Crystal; Space group; Case; Functional; Remark; Result
Ge(100)-(2×1), with one H on each dimer atom; -; BCl3 adsorbed, 1.28 nm² cell, gas at 10 Pa; transition-state theory on optB88-vdW//r²SCAN+rVV10; not checked against measurements; log10 of the equilibrium fractional coverage by the intact molecule at 250 °C, ignoring reactions -9.1
Cu(111) with an adatom; -; reaction CuCl2* + PMe3(g) → CuCl2(PMe3)* at the added Cu atom (originally bonded to 3 Cu), 1.37 nm² cell; rev-vdW-DF2//r²SCAN+rVV10; "not checked against measurements; a ligand lies nearer to the terrace than to the adatom; a state may be metastable"; energy change on ligand uptake -1.46 eV
amorphous indium gallium oxide with an atomic In:Ga ratio of 3:1; -; In atom (bonded to 6 O at 2.08 to 2.58 Å), defect-free, melt-quenched sample 2; DFT-r2SCAN; "such values missed their lab check, which had only other elements; a learned potential made the glass; the sign means little, as η is near 1"; "quadrupole coupling constant C_Q of ¹¹⁵In -295 MHz; EFG asymmetry parameter η 0.90"
gas-phase dissociation SnH3(SiMe3) → SnH3 + SiMe3; -; -; PBE0-D3(BJ)//ωB97X-D3(BJ); not checked against measurements; BDE(0 K) 2.88 eV
bare C54-phase TiSi₂(001); -; inhibitor layer of (dimethylamino)trimethylsilane (bound by SiMe3(NMe2) → SiC3H9* + C2H6N*), 1.57 nm² surface unit cell, packing density 0.6 molecules/nm²; r²SCAN+rVV10; the slab has a lower form; "surface coverage θ from the molecules' van der Waals radii 0.35; diameter of the largest pinhole in the layer 7.8 Å; mean molecular height above the surface, measured to the topmost atom 4.3 Å"
pseudomorphic Rh overlayer on Nb(100); -; 2 atomic layers thick; r²SCAN+rVV10; -; "vacuum level relative to the Fermi level 4.70 eV; minimum interatomic distance between the first monolayer and substrate Nb 2.70 Å; Bader charge per atom in the first layer -0.62 e; magnitude of the Hirshfeld spin population N↑ − N↓ per atom in the top layer 0.00 Bohr magnetons; d-band center of the top layer relative to the Fermi level -1.60 eV"
amorphous InGaZnO4 of low density (5.53 g/cm³); -; "O atom (bonded to 2 In and 1 Zn; 3.71 Å from the defect) at interstitial H (charge -1; as H on metal; nearest metals Zn at 1.8 Å, In at 1.9 Å, Zn at 2.5 Å, Ga at 2.8 Å and In at 3.1 Å)"; DFT-r2SCAN; "such values missed their lab check; a learned potential made the glass; usually not the lowest form at this charge"; "¹⁷O quadrupolar coupling constant C_Q 3.87 MHz; EFG asymmetry parameter η 0.48"
clean Si(001)-2×1, with its top layer of Ge; -; reaction InCH3(g) → InCH3* (adsorption of a growth species), cell area 2.36 nm²; r²SCAN+rVV10; its k-points omit Γ, so the gap may be too wide; "highest occupied level of the slab (before adsorption, relative to vacuum) -5.35 eV; lowest unoccupied level of the slab (before adsorption, relative to vacuum) -4.47 eV; highest occupied level of the slab (with the molecule adsorbed, relative to vacuum) -5.07 eV; lowest unoccupied level of the slab (with the molecule adsorbed, relative to vacuum) -4.22 eV"
Si-terminated TiSi(210) (lattice constants b < c < a) with adsorbed SiBrI₃; -; -; optB88-vdW//rev-vdW-DF2; "the same calculation in rev-vdW-DF2 missed its lab check on binding energies; an adsorbate has partly split; some starts fell apart, so it may be short-lived"; "Gibbs free energy change on adsorption (harmonic) at 200 °C and 10 Pa -1.21 eV; Gibbs free energy change on adsorption (harmonic) at 300 °C and 10 Pa -0.95 eV; Gibbs free energy change on adsorption (harmonic) at 400 °C and 10 Pa -0.69 eV"
gas-phase reaction Cu(iPr-fmd)2 → Cu(iPr-fmd) + iPr-fmd; -; iPr-fmd: N,N'-diisopropylformamidinato; a collision-limit estimate on ωB97M(2)//PBE0-D3(BJ); not checked against measurements; "common logarithm of an upper bound on the high-pressure-limit rate constant in s⁻¹ at 200 °C -6.4; common logarithm of an upper bound on the high-pressure-limit rate constant in s⁻¹ at 300 °C -1.6; common logarithm of an upper bound on the high-pressure-limit rate constant in s⁻¹ at 400 °C 1.8"
3C-SiC (F-43m) with P on 3.12% of the Si sites (1.5×10²¹ cm⁻³); -; periodic array of neutral dopants, at the undoped r2SCAN lattice, site symmetry -43m; DFT-r2SCAN; not checked against measurements; "average P nearest-neighbor distance 1.826 Å; P offset from the regular lattice position 0.00 Å; mean NN distance d_NN of the replaced atom (undoped host) 1.887 Å"
amorphous 1:3:2 indium-gallium-zinc oxide; -; "Ga atom (bonded to 5 O; to 4 O without the defect; 3.78 Å from the defect) at interstitial H (charge -1; as H on metal; nearest metals Zn at 1.7 Å, Zn at 1.7 Å, Zn at 2.4 Å, Zn at 3.1 Å and In at 3.1 Å)"; DFT-r2SCAN; "not checked against measurements; a learned potential made the glass; usually not the lowest form at this charge; without the cell's charged background, about 0.2 eV higher per unit of positive charge; with the core hole its sign may differ"; "initial-state Ga 1s core-level shift (CLS) from the mean Ga binding energy in the defect-free film -0.29 eV; ΔE_B(Ga 1s, initial state) with respect to the same site in the defect-free cell -0.23 eV"
amorphous 5:1:6 indium-gallium-zinc oxide; -; O atom (neighbours Zn at 2.02 Å (which has 4 O), In at 2.14 Å (5 O), Zn at 2.24 Å (5 O), In at 2.36 Å (6 O)), sample 4, generated by quenching, no defect introduced, smeared by 1 eV, energy axis anchored to the peak position measured for ZnO; LAK with a full core hole on r²SCAN geometries; "not checked against measurements; a learned potential made the glass"; absorption cross-section at the only O K-edge peak 0.87 Mb
amorphous Al₂O₃ with 7.2 OH per 100 Å² of surface; -; "tricarbonyl(trimethylenemethane)ruthenium adsorbed on a full inhibitor layer of aniline (bound by aniline + OH* → C6H6N* + H2O; 4.5 per nm²), less one molecule per cell,, 1.11 nm² supercell, gas pressure 10 Pa"; transition-state theory on HSE06-D3(BJ)//r²SCAN+rVV10; "not checked against measurements; one patch of a glass that a learned potential made; the slab has a lower form; with estimated vibrations"; log10 of the equilibrium fractional coverage by the intact molecule at 250 °C, ignoring reactions -9.3
Si₂Cl₆* → 2 SiCl₃* on the Si-terminated PtSi(011) surface (b < a < c); -; -; r²SCAN+rVV10//rev-vdW-DF2; "the same calculation in rev-vdW-DF2 missed its lab check; DFT didn't follow the whole path"; "forward barrier E_a,fwd, referenced to the adsorbed reactant 0.43 eV; TS energy vs. gas-phase reactant -0.14 eV"
carbon; Fd3̄m, cubic; C primary knock-on atom (PKA), 184-atom simulation box at 0 K, one trajectory at recoil energy 35.7 eV, 4 bonded C neighbours, knock-on along [-1 0.19 0] at 47° to the direction towards one of them, C atom 3.5 Å forward along the recoil axis and 0.7 Å off it; r²SCAN molecular dynamics; -; "time of maximum potential energy 19.9 fs; PKA displacement magnitude Δr at maximum E_pot 2.35 Å; minimum C–C distance reached in the cell 1.13 Å"
tetragonal (P42/nmc) HfO2 with Y on 6.25% of the cation sites and compensating vacancies on 1.56% of the O sites; -; clamped to the polar phase's (001) plane at -1% biaxial strain, in its own lowest orientation, one quasi-random Hf30Y2O63 cell; DFT (LDA); "the same calculation in r2SCAN+rVV10 missed its lab check; functionals disagree widely"; "tr(ε^S)/3 (static, relative) 42.2; static permittivity normal to the film at fixed strain, with its fourfold axis in the film's plane 54.1; smallest eigenvalue of the static ε_r tensor at zero strain change 20.6; intermediate principal static dielectric constant at constant strain 45.6; ε_max^S (static, largest principal value) 60.4"
LuB₂C; Pbam, orthorhombic; crystal structure from r2SCAN, cell edges c, a, b in order of increasing length; DFT-r2SCAN; -; ballistic conductance per unit area across the (111) plane 0.459 ×10¹⁵ S/m²
SiHN(C(CH₃)(NCH(CH₃)₂))(CH(CH₃)₂) on the Ni/Si-terminated NiSi(111) surface; -; -; rev-vdW-DF2; the surface itself rearranges; "sum of net atomic Bader charges over the adsorbate -0.23 e; adsorbate-induced work function change, one adsorbate per 1.54 nm² -1.35 eV; ω_max of the adsorbate (harmonic) 3161 1/cm"
ZrO₂ (polar orthorhombic, No. 29) doped with In and Nb on 3.12% and 3.12% of the cation sites respectively; -; 0 GPa, one Zr₃₀InNbO₆₄ quasirandom supercell, spatially uniform +P to −P switching, cross-plane oxygen motion through Pbcm; DFT (LDA); not checked against measurements; "polarisation switching barrier 129.3 meV per formula unit; reaction energy of polarization switching, E_final − E_initial, without dopant rearrangement -0.1 meV per formula unit; c-axis spontaneous polarization, half the polarization change on switching 66.3 μC cm⁻²"
AlN(0001) with 3/4 ML NH₂ and 1/4 ML NH₃ on the top-layer Al atoms; -; reaction N-H* + butanal → N-(butanal·H)*, surface cell area 1.00 nm²; r²SCAN+rVV10; "not checked against measurements; the polar slab has an unscreened field"; reaction energy before product desorption, relative to the separated reactants -0.04 eV
Si₂Ge≡Si• centre near the HfO₂/SiO₂/Si₀.₅Ge₀.₅(001) interface, Si₀.₅Ge₀.₅ pseudomorphically strained to Si; -; 0.6 Å from interface 1 into the Si₀.₅Ge₀.₅, whose upper (001) face abuts SiO₂; DFT-HSE06; "one site in one model; this method failed its lab check on Si and SiC"; "ε_vert(0→-1) − E_VBM(Si₀.₅Ge₀.₅) 0.67 eV; ionic relaxation energy in charge state -1 after a vertical transition from charge state 0 0.37 eV; configuration coordinate displacement ΔQ for the 0/-1 transition 3.3 amu^½ Å"
c(4×4)β reconstruction of clean GaAs(001); -; reaction PH3(g) → PH2* + H* (dissociative adsorption) at the two atoms of one dimer (bare As and bare As), dimer in the middle position of its block, in-plane cell area 1.28 nm²; transition-state theory on HSE06-D3(BJ)//r²SCAN+rVV10; r2SCAN+rVV10 missed its lab check on barriers; "log rate (base 10, s⁻¹ per free site) with the gas at 1 Torr as the initial state, at 400 °C -9.2; log rate (base 10, s⁻¹ per free site) with the gas at 1 Torr as the initial state, at 550 °C -7.0; log rate (base 10, s⁻¹ per free site) with the gas at 1 Torr as the initial state, at 700 °C -5.3; log10 of the rate constant in s⁻¹ from the adsorbed state at 400 °C -2.7; log10 of the rate constant in s⁻¹ from the adsorbed state at 550 °C 0.0; log10 of the rate constant in s⁻¹ from the adsorbed state at 700 °C 1.8"
Zn_Si substitution at the Σ11 (113)[11̄0] STGB in CaF2-type CoSi₂; -; segregant areal density 1.07 nm^-2; DFT-r2SCAN; -; "nearest-neighbour Zn–Co spacing (minimum) 2.46 Å; nearest-neighbour Zn–Si spacing (minimum) 2.51 Å; normal expansion relative to the clean grain boundary 0.02 Å"
4H-SiC (P63mc) with P on 2.78% of the Si sites (1.3×10²¹ cm⁻³); -; periodic array of neutral dopants, site beside 4 C (quasi-cubic), at the undoped r2SCAN lattice, site symmetry 3m, no spin-orbit coupling; HSE06 on r²SCAN geometries; "this method missed its lab check; another form is close in energy, and other methods may prefer it"; "m*_opt ∥ c (undoped host, rigid bands, same n) 0.695 m_0; Drude effective mass transverse to the c axis of the dopant-free host with the same number of electrons in rigid bands 0.365 m_0"
NH3 adsorbed on Ru(0001) precovered with 1.9 chd per nm²; -; 1.59 nm² cell, chd: 1,3-cyclohexadiene; RPBE//rev-vdW-DF2; the same calculation in rev-vdW-DF2 missed its lab check on clean surfaces; binding energy to the surface (negative if bound) -0.26 eV
amorphous 4:2:3 indium-gallium-zinc oxide; -; Zn atom (bonded to 4 O at 1.89 to 2.11 Å), defect-free, melt-quenched sample 5; HSE06 on r²SCAN geometries; "such values missed their lab check; a learned potential made the glass"; ⁶⁷Zn quadrupolar coupling constant C_Q -22.0 MHz
W self-diffusion along the Σ5 (310)[001] symmetric tilt grain boundary in bcc W; -; -; DFT-PBEsol; the same calculation in r2SCAN missed its lab check; "E_m(V_W) along [001] 1.59 eV; E_m(V_W) along [13̄0] 1.77 eV; tungsten self-interstitial migration barrier, [001] direction 0.14 eV; tungsten self-interstitial migration barrier, [13̄0] direction 0.84 eV"
Mo₃Al; Pm3̄n, cubic; fluorine in an interstitial position (Fᵢ), most favorable position, F surrounded by 1 Al and 3 Mo atoms, with respect to F in gaseous F₂; DFT-r2SCAN; not checked against measurements; "dissolution energy neglecting zero-point vibrations 1.06 eV; heat of solution with zero-point correction 1.12 eV"
gallium(III) antimonide; F4̄3m, cubic; intrinsic SF on (111), short-period supercell; DFT-r2SCAN; -; expansion normal to the fault plane 0.036 Å
the reaction CHC(C)O* + O* → CC(C)O* + OH* on Mo(111); -; -; harmonic transition-state theory on rev-vdW-DF2; this method missed its lab check on barriers; "log10 of the forward rate constant in site⁻¹ s⁻¹ at 200 °C and unit coverages -5.1; log10 of the forward rate constant in site⁻¹ s⁻¹ at 300 °C and unit coverages -1.9; log10 of the forward rate constant in site⁻¹ s⁻¹ at 400 °C and unit coverages 0.4; log10 k_b (s⁻¹ per site, unit coverages) at 300 °C 6.6"
the aqueous cleavage of the Ge-O bond of GeCl(OH)2-OGeH3 (a cluster model of GeO2) by HCl; -; 3 further explicit waters, etchant at 1 mol/L, its parts already together, associative path; ωB97M-V/SMD//B3LYP-D4; this method missed its lab check; "reactant-complex free energy at 25 °C, referenced to the free reactants 11.2 kJ/mol; relative Gibbs energy of TS1 (Ge-Cl formation, 25 °C, separated reactants taken as zero) 32.4 kJ/mol; Gibbs energy change from the separated reactants to the first intermediate (adduct) at 25 °C 23.2 kJ/mol; G(INT2, adduct) − G(separated reactants) at 25 °C 13.5 kJ/mol; free energy at 25 °C of the third activated complex (cleavage of the Ge-O bond) with the separated reactants taken as zero 28.3 kJ/mol; relative Gibbs energy of the post-reaction complex (25 °C, separated reactants as zero) 15.5 kJ/mol"